Simulation summary

rev-vdW-DF2 predicts that Sn4Se3SC4N4F4 (space group Pm) (remark: doubtful) has a directionally averaged hole effective mass (harmonic mean) of 1.149 m_0.
HSE06 gives a neutral missing Cu atom (VCu) (next to 1 Ag, 3 Au, 2 Cu and 4 Sn) in AgAu₃Cu₂Sn₂ (space group Pm, no. 6) (relative to the pure elements, supercell of 32 atoms) (remark: doubtful: it includes the strain energy of another functional's geometry) a formation energy of 0.28 eV.
HSE06 gives a neutral Ca vacancy (site 1 of 4) in Ca4AuAgN2 (space group Pm) (32-atom cell, from the pure elements) (remark: doubtful: it includes the strain energy of another functional's geometry) a formation energy of 4.34 eV.
HSE06 predicts that Mg₃Bi₂ (space group R3̄c, no. 167) (remark: doubtful: the gap is so narrow that the bands may be crossed or inverted) has a calculated bandgap energy of 0.11 eV. In the lab, Mg3Bi2 (amorphous) shows an optical gap of 0.15 eV (film, possibly lowered by composition fluctuations, optical measurements).
r2SCAN gives the (112̄0) surface of K₂Hg₂AsSb (space group P3m1, no. 156) (4.7 Å thick layer) an electron affinity (EA) of 2.21 eV.
revTPSS predicts that PtAgBi₆ (space group R3̄, no. 148) (remark: doubtful) has a density of states within about 0.4 eV of the Fermi energy of 0.493 states/eV per atom.
PBEsol gives a neutral Ni vacancy (site 5 of 5) in MnNi14As (space group P4/mmm) (32-atom cell, from the pure elements) a formation energy of 1.44 eV.
PBEsol predicts that Sc substituting for Zr (next to 2 Nb and 6 Rh) in Zr6NbRh5 (space group C2/m) (1 in 12) has a density of states within about 0.4 eV of the Fermi energy of 0.734 states/eV per atom.